First-principles data

* YOF (P21/c), Zr on Y's site: r2SCAN with HSE06 band edges zero phonon line (hole capture at charge 0) 5.37 eV, relaxation energy (hole capture at charge 0) 1.17 eV, mean phonon energy (hole capture at charge 0) 63 meV, lower bound on the Huang Rhys factor (hole capture at charge 0) 18.6, classical barrier to nonradiative capture (hole capture at charge 0) 3.77 eV, emission peak if radiative (hole capture at charge 0) 4.20 eV